Formula, Theory, Remark, log10 of the high-pressure-limit rate constant (cm³ molecule⁻¹ s⁻¹) at 100 °C, log10 of the high-pressure-limit rate constant (cm³ molecule⁻¹ s⁻¹) at 200 °C, log10 of the high-pressure-limit rate constant (cm³ molecule⁻¹ s⁻¹) at 300 °C, log10 of the high-pressure-limit rate constant (cm³ molecule⁻¹ s⁻¹) at 400 °C
the gas-phase protolysis Ti(NH2)Cl3 + NH3 → Ti(NH2)2Cl2 + HCl, transition-state theory with Eckart tunneling on ωB97M-V//ωB97X-D3(BJ), this method missed its lab check on rates, -22.9, -21.0, -19.7, -18.8
gas-phase ligand exchange Hf(N(CH3)2)3Cp + Al(CH3)3 → Hf(N(CH3)2)2(CH3)Cp + Al(N(CH3)2)(CH3)2, transition-state theory with Eckart tunneling on PW6B95-D3(BJ)//ωB97X-D3(BJ), "not checked against measurements; part of the path wasn't followed, so the barrier may be higher; overstated, as the saddle lies below the reactants", -13.5, -14.1, -14.4, -14.6